Calculations on Hf on Al's site next to Hf on Al's site in θ-Al2O3 (C2/m) (charge +1, spin 1/2, on the Al site with 6 O at a mean 1.93 Å and the Al site with 6 O at a mean 1.93 Å, about Cs symmetry, nucleus: Al with 4 O at 1.74 to 1.78 Å, 3.28 Å from the atom with the most spin, mean of 2 alike) with HSE06 (remark: the isotropic part lacks core polarization) yield an isotropic ²⁷Al HFCC of 7.06 MHz and a b(²⁷Al) = (A∥ − A_iso)/2 of 0.68 MHz. With r²SCAN on r²SCAN+rVV10 geometries, we obtain for a surface O atom (bonded to 2 Ti, and to Mo of the adsorbate; 1.1 Å below the adsorbate-free surface's top heavy atom) beside the adsorbed product of the step O-H* + MoO2Cl2 → O-MoO2Cl* + HCl on hydroxylated anatase TiO₂(001) slab with 4.7 terminally bound OH per nm² of surface (areal coverage of 0.78 per square nanometer) (remark: the real surface's full reconstruction is left out; the product may have lower forms) a ground-state partial charge on O from Bader analysis of -1.09 e and a Bader charge on O in the core-hole state, including the charge of the hole of -0.72 e. Calculations on the reaction Zn(C2H5)2* → Zn(C2H5)* + C2H5* on Ru(0001) precovered with 3.1 Me-amd per nm² (1.59 nm² cell, Me-amd: N,N'-dimethylacetamidinate) with r²SCAN+rVV10//rev-vdW-DF2 (remark: the same calculation in rev-vdW-DF2 missed its lab check on clean surfaces' barriers; any barrier to entering the layer is left out; the top lies below the separated reactants or products) yield a transition-state energy referenced to the vapor-phase reactant of -1.17 eV. With rev-vdW-DF2, we obtain for CHOH surface species on a NiAl(100) slab with aluminum termination (remark: this method missed its lab check) a formation energy (gas-phase references: CH₄, H₂O, H₂) of 0.82 eV. With RPBE on r²SCAN geometries, we obtain for Nb diffusion by exchange with a vacancy in Mo₃Si (Pm3̄n, cubic) (on the Mo sublattice, in a pair with one Mo vacancy) (remark: the same calculation in r2SCAN missed its lab check) an activation energy for diffusion with a frozen-in vacancy concentration of 3.00 eV. Calculations on the reaction Zr(CH3CH(CH2)CH3)Br3* + H* → ZrBr3* + CH3CH(CH3)CH3* on Al-terminated D023-ZrAl3(110) with rev-vdW-DF2 yield a d(Zr–C) at the transition state for the bond being cleaved of 2.43 Å, a C–H distance in the transition state, forming bond of 1.54 Å, a magnitude of the TS imaginary frequency with the slab atoms held fixed of 841 cm⁻¹, a net charge on the adsorbate at the saddle point (Bader partitioning) of -1.40 e and a zero-point energy correction to the forward activation energy of -0.01 eV. With LAK on r²SCAN geometries, we obtain for a Zn atom (bonded to 4 O; 3.98 Å from the defect) at an O vacancy holding two H (charge +2; as one H on metal and a hydroxyl; the missing O was bonded to 3 In and 1 Zn; nearest metals In at 2.1 Å, In at 2.1 Å, Zn at 2.5 Å, In at 2.6 Å and Zn at 3.2 Å) in amorphous In-Ga-Zn oxide (In:Ga:Zn = 2:1:3) (remark: such values missed their lab check; a learned potential made the glass; the sign means little, as η is near 1) a C_Q(⁶⁷Zn) of 12.9 MHz. Calculations on a Si dangling bond back-bonded to three O atoms near the interface of SiO₂ on Si₀.₅Ge₀.₅(001) strained to Si (3.6 Å into the amorphous SiO2 from interface 2, total charge 0, reaction: Si-H + HCl → Si-Cl + H2) with r²SCAN+rVV10 (remark: one path at one site in one model; not checked against measurements) yield a forward barrier height of 1.57 eV. With r²SCAN+rVV10, we obtain for a PtSSe/PtSe₂ van der Waals bilayer in AbC BcA stacking, upper PtSSe layer with Se facing PtSe₂, S facing vacuum and Pt in between (stacking listed bottom to top, anions in uppercase, layers strained to a common in-plane lattice constant) (remark: not checked against measurements) a VBM relative to the vacuum level above (at 0.24 of the way from Γ to K) of -6.344 eV, a share of the VBM partial charge density in layer 1 from the bottom of 57 %, a share of the VBM partial charge density in layer 2 from the bottom of 43 %, an energy of the conduction band bottom at 0.75 of the Γ-to-K line with the top-side vacuum level set to zero of -5.224 eV, a CBM weight on layer 1 from the bottom of 68 % and a CBM weight on layer 2 from the bottom of 32 %. Calculations on a C atom (in C6H16HfN2; bonded to 3 H and C; 2.7 Å above the adsorbate-free surface's top heavy atom) of the adsorbed product of the step O-H* + O-Hf(NEtMe)3* → (O)2Hf(NEtMe)2* + HNEtMe (earlier: Hf(NEtMe)4 binds at O-H and loses NEtMe as HNEtMe) on non-crystalline InGaZnO₄ carrying 6.9 OH per nm² of surface (areal coverage of 0.86 per square nanometer) with PBEsol ΔSCF on r²SCAN+rVV10 geometries (remark: its lab check passed, but had no case like this; one small patch, and a learned potential made the glass; the surface is metastable, as it has a lower form; the product may have lower forms) yield a C 1s core-level binding energy (CLBE, from the surface's pre-adsorption vacuum level, aligned to one measured peak) of 290.25 eV. Calculations on Hf diffusion by exchange with a vacancy in Al₂Au (Fm3̄m, cubic) (on the Al sublattice, in a pair with one Al vacancy) with optB86b-vdW on r²SCAN geometries (remark: not checked against measurements) yield an Eb(solute–vacancy), with Eb > 0 for attraction of 0.09 eV. With RPBE, we obtain for Ta at the Σ3 (112) coherent twin (symmetric tilt about [11̄0]) in bcc W (solute coverage 1.36 atoms/nm²) (remark: the same calculation in r2SCAN missed its lab check; the solute's site lies off the boundary plane) an energy change on moving the solute from its most stable bulk W site to the most stable segregation site (negative if bound) of 0.03 eV. With rev-vdW-DF2//r²SCAN+rVV10, we obtain for the reaction O-Zr(NMe2)3* + H2O → O-Zr(NMe2)2(OH)* + HNMe2 (co-reactant's ligand exchange; following O-H* + Zr(NMe2)4 → O-Zr(NMe2)3* + HNMe2; the grafted Zr is bonded to two O and one OH of the surface) on non-crystalline Ta₂O₅ with 4.7 surface OH per nm² (1.27 nm² supercell) (remark: r2SCAN+rVV10 missed its lab check on barriers; a higher saddle may lie on the way; one patch of a glass that a learned potential made; other bonds change too; the reference surface relaxed to a lower form; the starting fragment isn't quite the equation's) an Eb,rev referenced to the adsorbed products of 1.71 eV and an Ea,overall incl. desorption (largest energy increase from any state to a later one) of 0.81 eV. With HISS, we obtain for the As-H pair (As_Si–Hᵢ) in 4H-SiC (quasi-cubic (k) Si site, total magnetic moment 1 μB for q = +1 and 0 μB for q = 0, metastable configuration for q = 0) (remark: one charge is never the lowest (negative U); this method missed its lab check) an E(+/0) - E_VBM of 1.61 eV and a donor ionization energy (+/0) of 2.07 eV. Calculations on the ligand transfer F* + Hacac → acac* + HF, which hands acac to a top Ga atom (originally bonded to 3 N and 3 F) on 3/4-ML F-covered GaN(0001) (ML = one F per top Ga) (1.40 nm² supercell) with RPBE//r²SCAN+rVV10 (remark: not checked against measurements; other bonds change too; the polar slab has an unscreened field) yield a ΔE_rxn from the most strongly bound state found to the separated products of 0.94 eV. With r²SCAN+rVV10, we obtain for the reaction C=C + HCl → C(Cl)-CH of one molecule with one C=C bond in hydrogenated amorphous carbon (a-C:H) with 36% H (modelled as C96H54) (at one 1.32 Å bond picked as typical, with the attacked C bonded to 3 C, and the double bond's other C to 1 H and 2 C at angles of 117° and 122° to the bond) (remark: this method missed its lab check on reaction energies; the glass is a bond-switching model) a ΔG of reaction at 25 °C, 1 bar per gas of 1.20 eV, a ΔG of reaction at 400 °C, 1 bar per gas of 1.84 eV and a ΔG of reaction at 900 °C, 1 bar per gas of 2.67 eV.